Simulation summary

monocation [Ru(H₂P₂O₇)(H₂O)₅]⁺ in water solution, octahedral, doublet, ligand bound by 1 phosphoryl O, protonated at phosphoryl O ×2; ligand, in any protonation state: pyrophosphate by ωB97M-V/SMD//B3LYP-D4 with no outer waters => Wiberg bond order from Ru to the ligand's phosphoryl O 0.50, lowest Wiberg bond order from Ru to water 0.34, highest Wiberg bond order from Ru to water 0.45
aqueous [Ru(H2PO4)(H2O)5]²⁺, octahedral, doublet, ligand bound by 1 phosphoryl O, protonated at phosphoryl O ×2; ligand, in any protonation state: phosphate by ωB97M-V/SMD//B3LYP-D4 with no outer waters => Wiberg bond order from Ru to the ligand's phosphoryl O 0.50, lowest Wiberg bond order from Ru to water 0.34, highest Wiberg bond order from Ru to water 0.40